slab model of the tetragonal ZrO₂ (112) surface (P42/nmc, free-standing, 3 cation layers), indices in the a, b, c = 3.6, 3.6, 5.2 Å setting, adsorbate-free, no symmetry breaking allowed by PBEsol on r²SCAN+rVV10 geometries (remark: not checked against measurements) => energy of the parent bulk crystal relative to the bulk monoclinic (P21/c) phase 78.7 meV per cation
slab model of the tetragonal HfO₂ (112) surface (P42/nmc, free-standing, 8 cation layers), top and bottom surfaces each with 1 × (3 O removed, 2 N put in their place) per 36 Å² in-plane cell, indices in the 3.6 × 3.6 × 5.2 Å basis by PBEsol on r²SCAN+rVV10 geometries (remark: not checked against measurements) => energy of the parent bulk crystal relative to the bulk monoclinic (P21/c) phase 134.8 meV per cation
vacuum-separated Hf₀.₅Zr₀.₅O₂ (111) slab containing 5 cation planes and constructed from the non-centrosymmetric orthorhombic structure (space group Pca2_1), polar axis along c, alternating Hf and Zr planes, 3 H₂O adsorbed per 45 Å² surface cell on each side by one-shot HSE06 on r²SCAN+rVV10 orbitals and geometries (remark: not checked against measurements) => energy of the parent bulk crystal relative to the bulk monoclinic (P21/c) phase 66.1 meV per cation